Simulation summary

reaction Al(acac)* → Al* + acac* on Al/Rh-terminated RhAl(110), acac: acetylacetonate; harmonic transition-state theory on r2SCAN+rVV10//rev-vdW-DF2 (remark: the same calculation in rev-vdW-DF2 missed its lab check on barriers; the saddle has no imaginary mode on a rigid slab; the barrier may be too low, as DFT didn't follow the whole path; DFT didn't follow the whole path); decadic logarithm of the forward rate coefficient in s⁻¹ at 200 °C: -14.5; decadic logarithm of the forward rate coefficient in s⁻¹ at 300 °C: -10.0; decadic logarithm of the forward rate coefficient in s⁻¹ at 400 °C: -6.9; log10 kb (s⁻¹ per site, unit coverages) at 300 °C: 4.9
reaction Ti(N(CH3)2)* + H* → Ti* + HN(CH3)2* on Si-terminated C54-TiSi2(111); harmonic transition-state theory on RPBE//rev-vdW-DF2 (remark: only an estimate, as no saddle converged); lg(kf/s⁻¹) at 200 °C, site-normalised, unit coverages: 1.2; lg(kf/s⁻¹) at 300 °C, site-normalised, unit coverages: 3.3; lg(kf/s⁻¹) at 400 °C, site-normalised, unit coverages: 4.7; log10 kb (s⁻¹ per site, unit coverages) at 300 °C: 11.2